First-principles data

We ran r²SCAN on the V_{Nb}[0] defect in Nb2Cr3Co (space group R-3m) (24-atom cell, μi = μi(pure element)) and found that its energy of formation is 3.62 eV.
We ran GGA-PBEsol on the Mn_{Cr} defect (site 1 of 4) in KCr3S5 (space group C2/m) (1 of 12 replaced) (remark: not the ground state; doubtful: it relaxed to a cell whose proportions differ from the given one's by over 8%) and found that its net spin magnetisation per cell is 36.66 Bohr magnetons and its highest spin moment of any atom is 3.483 Bohr magnetons.
We ran optPBE-vdW on Co4Ni3Ag (space group P2/m) and found that its DOS within ~0.4 eV of EF is 1.193 states/eV per atom, its spin polarisation of the electronic states near the Fermi level is -71.36 % and its highest spin moment of any atom is 1.712 Bohr magnetons.
When TaNb2SiC4 (space group P3m1) is calculated with mTASK, the DOS within ~0.4 eV of EF is 0.364 states/eV per atom.
When Nb4Mo3Cr (space group P4/mmm) is calculated with GGA-PBEsol, the DOS within ~0.4 eV of EF is 0.779 states/eV per atom.
We ran AM05 on the Ru_{Pd} defect in kotulskite (palladium monotelluride) (space group P63/mmc) (1 of 16 replaced) and found that its DOS within ~0.4 eV of EF is 0.571 states/eV per atom.
When MoW3Pt8 (space group C2/m) is calculated with GGA-PBEsol, the DOS within ~0.4 eV of EF is 0.526 states/eV per atom and the formation energy referenced to the Immm phases of WPt2 and MoPt2 is -1.083 meV atom⁻¹.
When the Ti2Sn(10-10) surface (space group P63/mmc) (film 8.1 angstroms in thickness) is calculated with GGA-PBEsol, the electron work function is 4.23 eV.
When the V_{Cs}[0] defect in Cs2TlTiCl6 (space group R-3) (supercell of 30 atoms) is calculated with r²SCAN, the average outward displacement of the defect's nearest neighbors is 0.025 Å and the largest host-atom relaxation distance is 0.216 Å.
When MgZrSn (space group P4/nmm) is calculated with HSE12, the DOS within ~0.2 eV of EF is 0.338 states/eV per atom.
When Ga substituting for Sc (site 1 of 3) in Y2Sc3InN6 (space group Pm) (1 in 6) is calculated with r²SCAN, the length of lattice vector a is 4.730 Å, the b is 4.654 Å, the length of lattice vector c is 7.303 Å, the average distance from the impurity site to the 6 nearest atoms is 2.344 Å and the relative change in mean atomic volume is -0.485 %.
We ran HSE on Nb2RuPd5 (space group Pbam) and found that its DOS within ~0.4 eV of EF is 0.415 states/eV per atom.
We ran r2SCAN+SOC on YNpH4 (space group P4/mmm) (remark: doubtful: it includes the strain energy of another functional's geometry) and found that its formation energy referenced to the Fm-3m phases of NpH2 and YH2 is -11.55 meV atom⁻¹.
When a thin (11-20)-oriented layer of Ni2Ga2Al (ca. 8 Å thick, in the ordered crystal's own setting, outermost Al sites occupied by Si) is calculated with DFT-LDA, the theoretical energy band gap is 0.00 eV.
When CaIrAl5Ga (space group P4mm) is calculated with DFT-LDA (remark: doubtful: it includes the strain energy of another functional's geometry), the formation energy referenced to the P4/mmm phases of CaIrGa6 and CaIrAl6 is -81.51 meV atom⁻¹.
We ran PBEsol+SOC on the NbCo(10-10) surface (space group P63/mmc) (film 4.3 angstroms in thickness) and found that its DOS within ~0.2 eV of EF is 1.474 states/eV per atom, its highest spin moment of any atom is 0.786 Bohr magnetons and its largest magnitude of the atomic orbital moment μL is 0.045 Bohr magnetons.
When MgHg2Se3 (space group Cm) is calculated with GGA-PBEsol, the polycrystalline shear modulus in the Voigt-Reuss-Hill approximation is 13.85 GPa, the Young's modulus E in the Hill approximation is 38.00 GPa, the highest Gamma-point phonon wavenumber of the calculated cell is 270.6 cm-1, the Poisson's ratio (Voigt–Reuss–Hill average) is 0.372, the longitudinal wave speed cL in a polycrystal is 3.216 km/s and the transverse elastic wave velocity in the polycrystal is 1.453 km/s.
We ran HSE on the V_{As}[0] defect (site 6 of 6) in ordered Ga0.625Al0.375As0.75Sb0.25 (space group Pm) (32-atom cell, μi = μi(pure element)) (remark: doubtful: it includes the strain energy of another functional's geometry) and found that its energy of formation is 3.75 eV.
We ran PET-OMat-S (machine-learned potential) on Ti2Co3NiSiGe3 (space group P1) and found that its polycrystalline shear modulus in the Voigt-Reuss-Hill approximation is 52.12 GPa, its Young's modulus E in the Hill approximation is 140.4 GPa, its highest Gamma-point phonon wavenumber of the calculated cell is 453.2 cm-1, its formation energy referenced to the C222 phases of Ti2Co3NiSi4 and Ti2Co3NiGe4 is 0.873 meV atom⁻¹, its Poisson's ratio (Voigt–Reuss–Hill average) is 0.347 and its longitudinal wave speed cL in a polycrystal is 5.651 km/s.
When CaCu2Al2 (space group I4/mmm) is calculated with HSE (remark: doubtful), the DOS within ~0.2 eV of EF is 0.366 states/eV per atom.
We ran DD-r2SCANH on the Au_{Pb} defect (site 2 of 2) in ordered PbZr0.5Ti0.5O3 (space group R3m) (1 of 8 replaced) (remark: doubtful) and found that its theoretical width of the largest electronic gap close to EF is 2.034 eV.
When SmZn2Al2 (space group I4/mmm) is calculated with HSE (remark: not the ground state), the net magnetization is 1.19 μ_B/atom.
When the Hf2Mo2C3(001) surface (space group C2/m) (film 15.6 angstroms in thickness) is calculated with PET-OMat-S (machine-learned potential), the surface energy γ is 1.94 J m-2.
When Ba3Nb4O12 (space group Im-3m) is calculated with BEEF-vdW (remark: doubtful), the DOS within ~0.4 eV of EF is 0.185 states/eV per atom.
We ran HSEsol on the (100) surface of CdZn2SeTe2 (space group I-4m2) (4.3 Å film) and found that its theoretical lowest direct band-gap energy E_dir is 2.574 eV.
When Co6Zn2CdSi3 (space group Cmmm) is calculated with TM, the mean atomic volume is 11.3 Å3/atom.
When NiGaSn2O6 (space group R3) is calculated with vdW-DF2, the theoretical energy band gap is 0.00 eV.
We ran HSE on the (001) surface of Ti4W (space group P21/m) (20.7 Å film) and found that its electron work function is 3.36 eV.
When the Sn_{Bi} defect (site 2 of 2) in CaBi2ZrO6 (space group R3) (1 of 8 replaced) is calculated with DFT-LDA (remark: doubtful: it includes the strain energy of another functional's geometry), the substitutional energy is 0.34 eV.
We ran PET-MAD-S 1.6+D3(BJ) (machine-learned potential) on the P_{Se} defect (3-fold site) in Bi10Se3 (space group R-3m) (1 of 12 replaced) and found that its substitutional energy is 0.82 eV.
We ran r²SCAN on the Ni_{Cu} defect in NpCu2Ge2 (space group I4/mmm) (1 of 10 replaced) (remark: doubtful: it includes the strain energy of another functional's geometry) and found that its substitutional energy is -0.20 eV.
We ran optPBE-vdW on the (101) surface of RhAu4 (space group I4/m) (10.2 Å film) and found that its electron work function is 5.51 eV.